r2SCAN meta-GGA run on amorphous 3:1:1 indium-gallium-zinc oxide, O atom (bonded to 3 In; 2.88 Å from the defect) at interstitial H (charge +1; as a hydroxyl; nearest metals Zn at 2.4 Å, In at 2.6 Å, Ga at 2.7 Å, In at 3.1 Å and In at 3.1 Å) (remark: not checked against measurements; a learned potential made the glass; without the cell's charged background, about 0.2 eV higher per unit of positive charge; with the core hole its sign may differ) finished: initial-state ΔBE(O 1s) vs. the O mean in the defect-free film = -0.52 eV, defect-induced initial-state shift in the O 1s binding energy of the same atom = -0.03 eV
harmonic transition-state theory on optB88-vdW//rev-vdW-DF2 run on reaction TiCpCl* → TiCl* + (Cp)* on Al-terminated Al3Ti(110) (remark: the same calculation in rev-vdW-DF2 missed its lab check on barriers; only an estimate, as no saddle converged) finished: decadic logarithm of the forward rate coefficient in s⁻¹ at 200 °C = -3.4, decadic logarithm of the forward rate coefficient in s⁻¹ at 300 °C = -0.5, decadic logarithm of the forward rate coefficient in s⁻¹ at 400 °C = 1.5, base-10 logarithm of the per-site reverse rate constant in s⁻¹ at 300 °C and unit coverages = 8.5
rev-vdW-DF2 run on Ru_Si defect in the topmost plane of the Si-terminated (011) surface of IrSi, crystal axes b, a, c in order of increasing length (remark: this method missed its lab check on pure metals; reference state: a whole plane shifted sideways, so it may depend on the slab's size) finished: segregation energy relative to the equivalent site 4.5 Å below the surface (negative if this site is favored) = -0.16 eV
HSE06 hybrid DFT run on zinc-blende cadmium sulphide, Ta_Cd (remark: spin-orbit coupling matters here, and is left out; less sure for a partly filled d or f shell) finished: trap level Et − Ev (+2/+3) = 1.08 eV, trap depth Ec − Et (+2/+3) = 1.03 eV, trap level Et − Ev (+1/+2) = 1.49 eV, trap depth Ec − Et (+1/+2) = 0.62 eV
PBE0-D3(BJ)//ωB97X-D3(BJ) run on gaseous SiH2(NMe2), name: (dimethylamido)dihydridosilicon (remark: not checked against measurements) finished: vertical IE = 7.10 eV, ionization energy (adiabatic) = 6.38 eV, EA_v = 0.27 eV, adiabatic electron affinity Eea = 0.99 eV, vertical electron detachment energy of the anion = 1.79 eV
ωB97M-V/C-PCM//B3LYP-D4 run on reaction in which HF2⁻, accompanied by NH4⁺, splits the Si–N bond of the silicon nitride model fragment Si(OH)3-NHSiH3 in an aqueous medium, extra explicit H2O: 3, etchant: 1 mol/L, preassociated, mechanism: associative (remark: this method missed its lab check; in ωB97M-V/SMD it lies below a neighboring minimum, so is no barrier from that side) finished: Gibbs energy ΔG of the Si–N bond-breaking transition state TS3 at 25 °C referenced to infinitely separated reactants = -4.4 kJ mol⁻¹
HISS run on one added water molecule (whole or as two hydroxyls) in amorphous In-Ga-Zn oxide (In:Ga:Zn = 2:1:2), at a site beside a void where it rests at charge 0 as two hydroxyls, with O bonded to In at 2.10 Å, In at 2.12 Å, and O bonded to Zn at 2.06 Å, Zn at 2.16 Å, In at 2.32 Å (remark: a learned potential made the glass; not checked against measurements, and a related check on crystals missed; one site in one model; includes a lasting rearrangement of the glass) finished: energy difference ΔE (two hydroxyls minus intact molecule) = -0.96 eV
HSE06 ΔSCF on r2SCAN+rVV10 geometries run on HfO2 (amorphous, 6.7 surface OH per nm²), Cl atom (no bond to the surface; accepting 4 H bonds from O) of reacted Si2Cl6 (split into Cl5Si2 (on O) and Cl (with no bond to the surface)), adsorption density 0.84 nm⁻² (remark: not checked against measurements; one small patch, and a learned potential made the glass; other products may be lower) finished: EB(Cl 2p3/2) − EB(Cl 2p3/2, Cl bonded to Si in Si2Cl6 gas) = -4.53 eV
CCSD(T)//ωB97X-D3(BJ) run on gas-phase reaction SiH2Cl2 + HCOOH → SiH2ClOCHO + HCl finished: 298 K reaction enthalpy = 1.0 kJ mol⁻¹
r2SCAN with HSE06 band edges run on 4H-SiC (space group P63mc), Sr on Si's site, on the 2a site with 4 C neighbours at a mean 1.88 Å finished: maximum stable charge state = 2 e, lowest stable net charge = -2 e
r2SCAN meta-GGA run on RhSi (space group Pnma), B trapped at a vacancy of Si, B next to 6 Rh and 2 Si finished: lowest of the three local vibrational mode energies of B (host atoms fixed) = 28 meV, B vibrational energy ħω (middle of three modes, frozen host lattice) = 37 meV, highest of the three localised-mode energies of boron (frozen host) = 45 meV
HSE06 hybrid DFT run on ordered In0.125Al0.875N (space group Cm, No. 8), W_i, ordered structure, atoms exchanged with the bulk elements (remark: a lower state may be missing; an unsure finite-size correction; a hybrid suits this metal reservoir poorly; not checked against measurements) finished: defect formation energy of the +6 charge state for EF at the valence band edge = 0.30 eV
r2SCAN meta-GGA run on low-density a-InGaZnO4 model with ρ = 4.75 g·cm⁻³, O atom (bonded to 2 In and 2 Zn; 2.71 Å from the defect) at an O vacancy (charge +2; the missing O was bonded to 1 In and 3 Zn; nearest metals In at 2.0 Å, Zn at 2.0 Å, Zn at 2.3 Å, Zn at 3.1 Å and Zn at 3.2 Å) (remark: such values missed their lab check; a learned potential made the glass) finished: electric quadrupole coupling constant C_Q of the O-17 nucleus = -2.92 MHz, quadrupole asymmetry parameter η = 0.82
transition-state theory with Eckart tunneling on r2SCAN-D4//ωB97X-D3(BJ) run on silyl-transfer reaction SiH2I2 + SiH4 → SiH3SiH2I + HI in the gas phase (remark: not checked against measurements) finished: log10 of the high-pressure-limit rate constant (cm³ molecule⁻¹ s⁻¹) at 100 °C = -37.8, log10 of the high-pressure-limit rate constant (cm³ molecule⁻¹ s⁻¹) at 200 °C = -32.5, log10 of the high-pressure-limit rate constant (cm³ molecule⁻¹ s⁻¹) at 300 °C = -28.9, log10 of the high-pressure-limit rate constant (cm³ molecule⁻¹ s⁻¹) at 400 °C = -26.4
r2SCAN meta-GGA run on tantalum carbide (space group Fm-3m, No. 225), Ru_C finished: Bader charge on Ru = -1.39 e, local magnetic moment on Ru = 0.0 μ_B, relaxation volume ΔV_rel = 13.2 Å³, nearest Ru–Ta separation = 2.42 angstrom
r2SCAN+rVV10 run on Pca2_1 HfO2:Sn with 3.12% Sn on the cation sublattice and 1.56% uncompensated O vacancies on the O sublattice, zero stress, one Hf31SnO63 special quasirandom structure (SQS) finished: mean atomic charge of Sn from Bader analysis = 1.46 e, mean atomic charge of Hf from Bader analysis = 2.73 e, mean atomic charge of O from Bader analysis = -1.36 e
r2SCAN+rVV10 run on a-TiO2 with an OH site density of 4.1 sites/nm², reaction O-[C3H9Si]* + MoCl5 → O-MoCl4* + [C3H9Si]Cl at a full inhibitor layer of (dimethylamino)trimethylsilane (bound by SiMe3(NMe2) + H* → SiC3H9* + C2H7N; 3.4 per nm²), less one molecule per cell,, surface cell area 1.46 nm² (remark: not checked against measurements; one patch of a glass that a learned potential made) finished: reaction energy with the products still adsorbed, referenced to the separated reactants = -1.21 eV
RPBE ΔSCF on r2SCAN+rVV10 geometries run on Mo(110), with half a layer of O in threefold hollows (2×1), Cl atom (bonded to Si, and to Mo of the surface) of intact adsorbed SiMe3Cl, coverage 0.89 per nm² (remark: not checked against measurements; at best metastable, as a reacted form is lower) finished: core-level Cl 2p3/2 binding-energy shift (relative to Cl bonded to Si in gaseous SiMe3Cl, after adding the adsorbate-free surface's work function) = -0.63 eV
HSE06 hybrid DFT run on HfO2/SiO2 on Si0.75Ge0.25(001) strained to Si, Si atom (bonded to 4 O at 1.60 to 1.63 Å; 2.5 Å into the amorphous SiO2 from the SiO2/HfO2 interface nearest the channel's upper face) in a stack (remark: one small model of the interface; the alloy is an ordered stand-in) finished: ground-state IAO charge of Si = 1.83 e
r2SCAN+rVV10 run on bare Ru(0001), reaction TiCl4 → TiCl3* + Cl*, 1.01 nm² cell (remark: other bonds change too) finished: Ti–Cl separation at the saddle point for the bond that breaks = 3.26 angstrom, lower bound on the imaginary frequency along the reaction coordinate at the transition state = 80 cm^-1, zero-point correction to the TS energy referenced to the separated reactants = -0.01 eV
LAK + Boltzmann transport with a constant mean free path run on LiNi2P2 (space group I4/mmm, No. 139), at the r2SCAN equilibrium geometry (remark: the same calculation in r2SCAN missed its lab check; a component's sign depends on the scattering that is assumed) finished: ordinary RH (B ∥ a, B → 0, 295 K) = -2.04 ×10⁻¹⁰ m³/C, ordinary weak-field Hall coefficient at 295 K with the field along the c axis (negative for electron-like carriers) = 0.327 ×10⁻¹⁰ m³/C, orientationally averaged weak-field ordinary Hall coefficient at 295 K = -1.25 ×10⁻¹⁰ m³/C
r2SCAN+rVV10 run on amorphous Si3N4 with 4.3 NH2 and 4.3 NH per nm², reaction [CH2O3S]H* + RuO4 → [CH2O3S]ORuO2(OH)* at a full inhibitor layer of methanesulfonic acid (bound by MeSO3H + NH2* → CH3SO3* + NH3; 3.4 per nm²), less one molecule per cell,, 1.16 nm² cell (remark: not checked against measurements; an unconfirmed saddle; its edge-sharing tetrahedra may be unusually reactive; one patch of a glass that a learned potential made; the slab has a lower form) finished: transition-state energy referenced to the reactants at infinite separation = 0.66 eV, activation barrier from the adsorbed state = 1.37 eV
r2SCAN + spin-orbit coupling + Boltzmann transport with a constant relaxation time run on ScPdGa (space group Pnma, No. 62), crystal structure from r2SCAN, cell edges b, a, c in order of increasing length (remark: the same calculation in r2SCAN missed its lab check on Hall coefficients for a constant mean free path; a component's sign depends on the scattering that is assumed; so anisotropic that a polycrystal's value can lie far from the mean) finished: ordinary RH (B ∥ a, B → 0, 295 K) = 5.04 ×10⁻¹⁰ m³/C, normal Hall coefficient at 295 K (low field along b, negative for n-type conduction) = 1.24 ×10⁻¹⁰ m³/C, ordinary weak-field Hall coefficient at 295 K with the field along the c axis (negative for electron-like carriers) = 0.744 ×10⁻¹⁰ m³/C, orientationally averaged weak-field ordinary Hall coefficient at 295 K = 2.34 ×10⁻¹⁰ m³/C
r2SCAN-D4//ωB97X-D3(BJ) run on gas-phase dissociative ionization e⁻ + InMe3(NH3) → InMe2(NH3) + CH3⁺ + 2 e⁻ (remark: not checked against measurements) finished: reaction threshold energy from thermochemistry at 0 K = 12.69 eV
r2SCAN meta-GGA run on amorphous indium gallium oxide with an atomic In:Ga ratio of 1:1, O atom (bonded to 1 In and 2 Ga; 3.02 Å from the defect) at an O vacancy (charge 0; the missing O was bonded to 3 Ga; nearest metals Ga at 1.5 Å, Ga at 1.7 Å, Ga at 2.5 Å, In at 3.0 Å and Ga at 3.3 Å) (remark: such values missed their lab check; a learned potential made the glass) finished: electric quadrupole coupling constant C_Q of the O-17 nucleus = 5.83 MHz, quadrupole asymmetry parameter η = 0.23
ωB97M-V//ωB97X-D3(BJ) run on the gas-phase dissociation MoO2(OH)⁺ → MoO2⁺ + OH (remark: not checked against measurements) finished: dissociation energy at 0 K = 4.44 eV
HSE06+rVV10 on r2SCAN+rVV10 geometries run on isolated Cr atom on defective free-standing ML 1H-WS2 (one V_S, upper S sublayer) (remark: the same calculation in r2SCAN+rVV10 missed its lab check) finished: binding strength at the deepest site, measured from the isolated atom (positive if bound) = 2.70 eV, ΔETS for atom permeation, referenced to the gas-phase atom = 2.75 eV, energy of the lowest-energy site referenced to the adatom on the pristine sheet = -1.87 eV, energy of the penetration transition state referenced to the adatom on the pristine sheet = 3.58 eV
harmonic transition-state theory on RPBE//rev-vdW-DF2 run on splitting of Al(C2H5)3* into Al(C2H5)2* + C2H5* on the mixed aluminum/rhodium-terminated RhAl(110) surface finished: decadic logarithm of the forward rate coefficient in s⁻¹ at 200 °C = 8.8, decadic logarithm of the forward rate coefficient in s⁻¹ at 300 °C = 9.4, decadic logarithm of the forward rate coefficient in s⁻¹ at 400 °C = 9.9, base-10 logarithm of the per-site reverse rate constant in s⁻¹ at 300 °C and unit coverages = 6.1, log10 of the reaction probability per incident gas molecule at 300 °C = -8.6
transition-state theory on r2SCAN+rVV10 run on amorphous-phase Si2N2O, reaction Si-O + NH3 → Si-NH2 + H-O of one molecule with one Si-O bond, a single typical 1.64 Å bond between the attacked Si (bound to 1 O, 3 N) and the leaving O (bound to 2 Si, bond angle 114°) (remark: not checked against measurements; a learned potential made the glass; other bonds change too; may be several orders of magnitude too high; includes the molecule's move from another atom, where it may react more easily; the attacked bond doesn't fully break; no tunnelling or back reaction) finished: log10 of the first-order rate constant in s⁻¹ at 25 °C for a molecule adjacent to the bond = -26.4
r2SCAN+rVV10 run on Cl adatom on H-terminated Si(111) (one H per top-layer Si atom), 0.87/nm² coverage (remark: a bond of the surface opens; some Bader basins are ill defined) finished: sum of the net atomic Bader charges over the adsorbate = -0.77 e
ωB97M-V//ωB97X-D3(BJ) run on gas-phase ion-pair formation e⁻ + Mo(dmae) → Mo⁻ + dmae⁺ (rearranged) + e⁻, dmae: 2-dimethylaminoethoxo (remark: not checked against measurements) finished: reaction threshold energy from thermochemistry at 0 K = 7.52 eV
PBE0-D3(BJ) run on gaseous InCl2(NC4H8), NC4H8: pyrrolidino finished: dipole moment = 3.27 D, orbital energy of the HOMO = -6.68 eV, computed HOMO–LUMO gap = 4.70 eV, zero-point vibrational energy (ZPVE) = 317.5 kJ mol⁻¹, standard molar entropy S°_m(298 K) = 436 J/(mol K), wavenumber of the strongest IR-active mode in the harmonic approximation = 2972 cm^-1